Calculated properties

HSE06 with spin-orbit coupling gives Cs$_{2}$PdS [No. 63] a ΔE$_{g}$ (smallest vertical gap minus band gap, HSE06 with SOC) of 0.06 eV and a SOC-induced band gap narrowing (HSE06) of 0.01 eV.